{"compound": "α-cristobalite SiO2(101) with 4.9 single silanols per nm²", "system": "band of the C-C stretch of CH bonded to two C and Ru (the lower in wavenumber of 2 such; one mode per cell) at the reacting site before the step O-Ru(C5H5)* + H2O + H2O → O-Ru(OH)* + CpH + H2O (earlier: RuCp2 binds at O-H and loses Cp as CpH), 1.6 nm² cell", "method": "r2SCAN+rVV10", "remark": "not checked against measurements", "IR band intensity per simulation cell (electric field along the surface normal) [km/mol]": 5.3}